Simulation summary

[BEEF-vdW] YMnIr2Al in I-4m2 (remark: not the ground state): net spin moment = 0.8 Bohr magnetons per atom
[r²SCAN+D3(BJ)] ordered Ge0.5Si0.5C in P-6m2, ε_[1-100] = +1.5%, uniaxial: E_strained − E_unstrained = 4.614 meV atom⁻¹, uniaxial stress (+ tensile, − compressive) = 6.665 GPa
[PBEsol] ordered MgHf0.5Ti0.5O3 in R3: transverse elastic wave velocity in the polycrystal = 3.942 km/s, θD from the mean sound velocity = 592.9 K
[r²SCAN] AuCu6Ge in P-6m2: ρ(300 K) = 10 uOhm cm